Q: What does PBEsol give for HgCdMg2Te4 in P3m1 (+2% biaxial strain in the (0001) plane)?
A: The ΔE vs. the undeformed cell is 5.533 meV atom⁻¹ and the average in-plane normal stress (+ tensile, − compressive) is 1.286 GPa.

Q: What does r2SCAN give for GaCuSc2 in P4/mmm?
A: The DOS within ~0.2 eV of EF is 0.718 states/eV per atom, the direction-averaged ωp is 4.529 eV, the Drude plasma frequency for light polarized in the basal plane is 4.493 eV, the c-axis Drude plasma frequency is 4.600 eV, the orientationally averaged ρλ figure of merit is 11.58 10⁻¹⁶ Ω m² and the basal-plane ρλ is 11.68 10⁻¹⁶ Ω m².